Computed values

## MgIr2 (P63/mmc), r2SCAN structure
PBEsol results
average Fermi velocity: 4.34 ×10⁵ m/s

## CaRh2B2 (Fddd), r2SCAN structure, axes a < b < c
r2SCAN results
average Fermi velocity: 4.77 ×10⁵ m/s

## Heusler InAg₂Y, after r2SCAN structural relaxation
r2SCAN + spin-orbit coupling results
average Fermi velocity: 7.95 ×10⁵ m/s

## IrIn3 (Pnma), r2SCAN structure, axes c < a < b
r2SCAN + spin-orbit coupling results
average Fermi velocity: 5.29 ×10⁵ m/s

## MgGa2 (Pbam), r2SCAN structure, axes c < a < b
r2SCAN results
average Fermi velocity: 8.44 ×10⁵ m/s

## Ta₃Li₂N₅ (C2/m), relaxed using the r2SCAN functional, b the shortest axis and a the longest
PBEsol results
average Fermi velocity: 6.19 ×10⁵ m/s

## Au₃Zr (Pmmn), crystal structure from r2SCAN, cell edges a, c, b in order of increasing length
HSE06 results
average Fermi velocity: 6.40 ×10⁵ m/s

## C15 Pd₂Ca (Fd-3m), after r2SCAN structural relaxation
HSE06 results
average Fermi velocity: 6.56 ×10⁵ m/s

## Heusler SnCuRh₂, after r2SCAN structural relaxation
r2SCAN + spin-orbit coupling results
average Fermi velocity: 7.07 ×10⁵ m/s

## MoAl5 (P6322), r2SCAN structure
LAK results
average Fermi velocity: 7.61 ×10⁵ m/s

## AlB2-type niobium diboride, after r2SCAN structural relaxation
r2SCAN + spin-orbit coupling results
average Fermi velocity: 9.17 ×10⁵ m/s

## In₂RhLa (Cmcm), crystal structure from r2SCAN, cell edges a, c, b in order of increasing length
HSE06 results
average Fermi velocity: 6.68 ×10⁵ m/s

## AuY (Cmcm), crystal structure from r2SCAN, cell edges a, c, b in order of increasing length
PBEsol results
average Fermi velocity: 4.53 ×10⁵ m/s

## Pd₃Ca₂Sb₄ (I4/mmm), after r2SCAN structural relaxation
LAK results
average Fermi velocity: 6.07 ×10⁵ m/s

## AlPtLa (Pnma), r2SCAN-relaxed structure, b < a < c
HSE06 results
average Fermi velocity: 5.17 ×10⁵ m/s

## SrCu2Sn2 (C2/m), r2SCAN structure, axes b < c < a
r2SCAN results
average Fermi velocity: 7.81 ×10⁵ m/s

## L12 SnPt₃ (Pm-3m), after r2SCAN structural relaxation
r2SCAN + spin-orbit coupling results
remark: the lattice has imaginary phonons at 295 K in one or more functionals
average Fermi velocity: 2.51 ×10⁵ m/s

## Sn₄RuMg (I4/mcm), after r2SCAN structural relaxation
HSE06 results
average Fermi velocity: 6.90 ×10⁵ m/s

## Zr₂Si (dizirconium silicide) (I4/mcm), after r2SCAN structural relaxation
PBEsol results
average Fermi velocity: 4.62 ×10⁵ m/s

## C36 TiCr2 (P63/mmc), r2SCAN structure
LAK results
average Fermi velocity: 3.75 ×10⁵ m/s

## Au₂Sr₃ (R-3), after r2SCAN structural relaxation
r2SCAN + spin-orbit coupling results
average Fermi velocity: 2.85 ×10⁵ m/s

## Al₃Ni₂La₅ (Cmcm), relaxed using the r2SCAN functional, b the shortest axis and a the longest
PBEsol results
average Fermi velocity: 2.11 ×10⁵ m/s

## ReNbSi (P-62m), after r2SCAN structural relaxation
r2SCAN + spin-orbit coupling results
average Fermi velocity: 2.77 ×10⁵ m/s

## LaRuSi3 (I4mm), r2SCAN structure
LAK results
average Fermi velocity: 6.43 ×10⁵ m/s

## Ga₁₂PdY₄ (Im-3m), after r2SCAN structural relaxation
r2SCAN + spin-orbit coupling results
average Fermi velocity: 6.84 ×10⁵ m/s

## Ti₈C₅ (R-3m), after r2SCAN structural relaxation
LAK results
average Fermi velocity: 2.77 ×10⁵ m/s

## Bi₃Ba (Pm-3m), after r2SCAN structural relaxation
PBEsol results
remark: without dispersion, so weakly bound layers or chains may lie too far apart; the lattice has imaginary phonons at 295 K in one or more functionals
average Fermi velocity: 9.84 ×10⁵ m/s

## BaSi (barium monosilicide) (Cmcm), crystal structure from r2SCAN, cell edges c, a, b in order of increasing length
LAK results
average Fermi velocity: 4.65 ×10⁵ m/s

## Ga₄NiLu (Cmcm), crystal structure from r2SCAN, cell edges a, c, b in order of increasing length
r2SCAN + spin-orbit coupling results
average Fermi velocity: 7.71 ×10⁵ m/s

## AgCa₂Si₃ (Fmmm), r2SCAN-optimized geometry with lattice parameters a < b < c
LAK results
average Fermi velocity: 5.14 ×10⁵ m/s

## In₂RhLi (Fm-3m), after r2SCAN structural relaxation
PBEsol results
average Fermi velocity: 9.29 ×10⁵ m/s

## Sn₇Os₃ (Im-3m), after r2SCAN structural relaxation
r2SCAN results
average Fermi velocity: 3.36 ×10⁵ m/s